Simulation summary

The (Ge_Al–B_Al) defect complex in AlN (charge 0, spin 1/2, about C1 symmetry, nucleus: Ge with 4 N at 1.95 to 2.08 Å, part of the defect and with the most spin) was studied in HSE (remark: this charge is never the stable one; the isotropic part lacks core polarization), where its ⁷³Ge isotropic HF parameter a equals -574 MHz and its ⁷³Ge anisotropic hf coupling A_aniso (A∥ = A_iso + 2A_aniso) equals -8.75 MHz.